Computed values

Q: What does DFT (r2SCAN) give for Au2InSn in P-6m2 (1 + 1 superlattice)?
A: The ρ_calc is 11.60 g cm⁻³, the mean nearest-neighbour (NN) spacing is 2.830 Å, the a is 4.285 Å, the unit-cell edge length c is 5.649 Å, the mean Sn–neighbor distance (6 nearest neighbors) is 2.852 Å and the mean In–neighbor distance (6 nearest neighbors) is 2.846 Å.

Q: What does DFT (r2SCAN) give for CrWNi6 in #123 (1 + 1 superlattice)?
A: The ρ_calc is 10.85 g cm⁻³, the mean nearest-neighbour (NN) spacing is 2.473 Å, the a is 2.533 Å, the unit-cell edge length c is 14.03 Å, the mean Cr–neighbor distance (12 nearest neighbors) is 2.482 Å and the mean W–neighbor distance (12 nearest neighbors) is 2.595 Å.